Simulation summary

We ran DFT (r2SCAN) on Sr2Cu3AuAs4 (P-4m2) and found that its Drude plasma frequency is 4.31 eV, its root-mean-square Fermi velocity is 6.07 ×10⁵ m/s, its ρλ is 17.9 ×10⁻¹⁶ Ω m², its ħω_p,min is 2.34 eV, its maximum plasma energy ħω_p is 5.02 eV and its figure of merit ρλ along the optimal transport axis is 13.5 ×10⁻¹⁶ Ω m².
When NaTl3Se2 (C2/m) is calculated with r²SCAN+rVV10, the occupation n_6s per Tl atom is 1.8, the centroid of the occupied Tl 6s PDOS (E_VBM = 0) is -4.93 eV, the occupation n_6p per Tl atom is 1.1, the occupation n_4p per Se atom is 4.7 and the centroid of the occupied Se 4p PDOS (E_VBM = 0) is -1.92 eV.